Simulation summary

fluorinated anatase TiO2 (101) slab with 10.3 F atoms per square nanometre, reaction Ti* + 4 F* + 4 SiH4(g) → Ti vacancy + TiH4(g) + 4 SiH3F(g) at a top Ti atom (originally bonded to 4 O and 2 F), 1.16 nm² slab cell
functional: RPBE//r2SCAN+rVV10
remark: r2SCAN+rVV10 missed its lab check on which materials etch
net reaction energy per atom removed: 6.02 eV

manganese occupying ruthenium sites at a Σ7 (321)/[-111] symmetrical tilt boundary in RuAl with the CsCl structure, solute coverage 1.0 atoms/nm²
functional: r2SCAN
minimum Mn–Al separation: 2.51 Å
minimum Mn–Ru separation: 2.63 Å
manganese solute charge by Bader partitioning: -0.18 e
solute-induced expansion normal to the boundary (relative to the clean boundary): 0.00 Å
Mn impurity moment: 3.35 Bohr magnetons

Ni2Al3 (P-3m1, no. 164), dissolved Ir, chemical potentials bounded by the elemental phases or spontaneous vacancy formation, competing compounds not considered
functional: PBEsol on r2SCAN geometries
remark: the same calculation in r2SCAN missed its lab check; this route is in doubt
equilibrium activation energy Q for diffusion via Al vacancies in the Ni-rich limit, measured from its lowest-energy site: 3.74 eV
Al-rich equilibrium activation enthalpy of diffusion via V_Al, with its most stable site as the zero of energy: 7.37 eV

hexagonal La2O3 (P-3m1, no. 164), defect pair of hydrogen in an interstitial position and an oxygen-site vacancy (H_{i}–V_{O}), charge -3, spin 1, on the O site with 4 La at a mean 2.39 Å, about C3v symmetry, nucleus: La with 7 O at 2.34 to 2.76 Å, 4.02 Å from the atom with the most spin, mean of 6 alike
functional: DD-PBE0 on HSE06 geometries
remark: not fully relaxed
net unpaired spin inside the atomic Voronoi polyhedron: 0.003 electrons

Au on Ta's site in amorphous TaB2, mean over sites
functional: RPBE on r2SCAN geometries
remark: not checked against measurements; a learned potential made the glass; some hops end in hardly any well; some hops differ from the host atom's; only 2 sites gave a value; sites were chosen for an easy hop of the host's atom
ΔQ relative to Ta self-diffusion (ΔEm − Eb, vacancy mechanism, Eb > 0 for attraction): -2.24 eV

Zr (P6_3/mmc, no. 194), F trapped at a vacancy, equilibrium vacancies, 1 bar HF + 1 bar H2, compound formation excluded
functional: PBEsol on rescaled r2SCAN geometries
remark: not checked against measurements
base-10 logarithm of the solid solubility of fluorine at 100 °C in atoms per matrix atom: -11.8
base-10 logarithm of the solid solubility of fluorine at 400 °C in atoms per matrix atom: -8.2
base-10 logarithm of the solid solubility of fluorine at 800 °C in atoms per matrix atom: -6.4

ferroelectric orthorhombic HfO2, substitutional strontium impurity at the hafnium site (Sr_{Hf}), spin magnetic moments of 1 and 0 μB in charge states +1 and 0, respectively
functional: HISS
remark: the same atoms are lower as another defect; such values missed their lab check
reorganisation energy λ for q = +1, starting at the q = 0 equilibrium geometry: 1.38 eV
electron–phonon coupling strength (Huang–Rhys factor) in charge state +1, from the geometry of charge state 0: 41
ħω_eff, charge state q = +1, along the +1/0 configuration coordinate: 29 meV
reorganisation energy λ for q = 0, starting at the q = +1 equilibrium geometry: 1.51 eV
electron–phonon coupling strength (Huang–Rhys factor) in charge state 0, from the geometry of charge state +1: 44
ħω_eff, charge state q = 0, along the +1/0 configuration coordinate: 30 meV

the product complex of the gas-phase ligand exchange WH2(O)Cl2 + AlH3 → WH3(O)Cl + AlH2Cl, singlet
functional: ωB97X-D3(BJ) (ωB97X-V for some structures)
entropy change from the isolated reactants at 298 K and 1 bar: -152.4 J/(mol K)